{"formula": "Al2SeS", "sg": "P3m1", "case": "+1.6% biaxial strain in the (0001) plane", "xc": "PBE+D3(BJ)", "wavenumber of the lowest-lying optical phonon at the Brillouin zone centre (negative if imaginary) [1/cm]": 25.42}
{"formula": "monoclinic Cd4TeSeS2", "sg": "#8", "xc": "revPBE", "calculated band gap [eV]": 0.51}
{"formula": "trigonal InPO4", "sg": "#152", "case": "shear strain of +3% between the [1-100] and [11-20] directions", "xc": "DFT-PBEsol", "ΔE vs. the undeformed cell [meV atom⁻¹]": 0.289, "σ_shear [GPa]": 0.222}
{"formula": "tetragonal Ga4AlSb5", "sg": "#119", "xc": "rSCAN", "calculated band gap [eV]": 0.32, "observed": "Al0.2Ga0.8Sb (alloy, F-43m): band gap = 0.94 eV (300 K, cast ingot, p-type 8.6e17 to 2.8e18 cm-3, optical)"}
{"formula": "hexagonal Ta3Te4", "sg": "#176", "xc": "MACE-MPA-0 (machine-learned potential)", "wavenumber of the lowest-lying optical phonon at the Brillouin zone centre (negative if imaginary) [1/cm]": 39.56}
{"formula": "monoclinic CoPd2Pt", "sg": "#10", "xc": "DFT-PBE", "magnetization M [μB per atom]": 0.72}
{"formula": "cubic CaHoPd2", "sg": "#225", "case": "under biaxial strain of +3% in the (001) plane", "xc": "DFT-PBE", "remark": "not the ground state", "calculated band gap [eV]": 0.00}
{"formula": "monoclinic TaNbV2O10", "sg": "#6", "case": "shear strain of +2.25% between the [010] and [100] directions", "xc": "SevenNet-0 (machine-learned potential)", "ΔE vs. the undeformed cell [meV atom⁻¹]": 0.813, "σ_shear [GPa]": 0.894}
{"formula": "cubic HfOS", "sg": "#198", "xc": "DFT-PBEsol", "average volume per atom [Å³ per atom]": 14.9}
{"formula": "orthorhombic ScAlN2", "sg": "#33", "xc": "DFT-r2SCAN", "remark": "doubtful: it includes the strain energy of another functional's geometry", "energy difference ΔE with respect to the R-3m phase [meV atom⁻¹]": -3.63}
{"formula": "tetragonal PdPb2", "sg": "#140", "xc": "SevenNet-0 (machine-learned potential)", "ΔH_f [eV atom⁻¹]": -0.21}
{"formula": "tetragonal WMoO6", "sg": "#99", "case": "under biaxial strain of +2% in the (001) plane", "xc": "DFT-r2SCAN", "average volume per atom [Å³ per atom]": 14.4}
{"formula": "hexagonal Pt6Ge2Si", "sg": "#174", "case": "under biaxial strain of -2.4% in the (11-20) plane", "xc": "MACE-MPA-0 (machine-learned potential)", "ΔE vs. the undeformed cell [meV atom⁻¹]": 4.159, "avg. in-plane stress (+ = tension) [GPa]": -1.696}
{"formula": "hcp Mg", "sg": "P63/mmc", "case": "at 1.5 GPa", "xc": "DFT-PBEsol", "ρλ product along [001] [10⁻¹⁶ Ω m²]": 8.907}
{"formula": "tetragonal Pb2SnGe", "sg": "#115", "xc": "WC", "ΔH_f [eV atom⁻¹]": 0.23}
{"formula": "orthorhombic Ba3TaTi2O9", "sg": "#65", "xc": "DFT-PBEsol", "average volume per atom [Å³ per atom]": 12.9}
{"formula": "orthorhombic CuSn4", "sg": "#68", "case": "under biaxial strain of +3% in the (010) plane", "xc": "DFT-PBE", "average volume per atom [Å³ per atom]": 25.2}
{"formula": "orthorhombic Co3Pd", "sg": "#44", "case": "ferromagnetic configuration", "xc": "DFT-PBEsol", "magnetization M [μB per atom]": 1.36}
{"formula": "monoclinic Ti2SiGe", "sg": "#11", "xc": "DFT-PBEsol", "average volume per atom [Å³ per atom]": 15.0}
{"formula": "NiCuAl2", "sg": "P4/mmm", "case": "+1.2% biaxial strain in the (001) plane", "xc": "DFT-PBEsol", "electronic density of states near the Fermi level (within about 0.2 eV) [states/eV per atom]": 0.250, "average Fermi velocity [10⁵ m/s]": 8.695, "ΔE vs. the undeformed cell [meV atom⁻¹]": 1.454}
{"formula": "hexagonal PbZnTe2", "sg": "#187", "xc": "DFT-HSE06", "calculated band gap [eV]": 0.82}
{"formula": "orthorhombic In2BiBr", "sg": "#44", "case": "under biaxial strain of +2.25% in the (001) plane", "xc": "DFT-PBEsol", "average volume per atom [Å³ per atom]": 30.7}
{"formula": "CrCl3", "case": "atomically thin sheet", "xc": "rSCAN", "largest atomic spin magnetic moment [μ_B]": 2.789}
{"formula": "tetragonal Ba2MnReSb4", "sg": "#119", "case": "uniaxial [110] strain of +1.5%", "xc": "DFT-PBE", "⟨ε_⊥⟩ [%]": -0.359}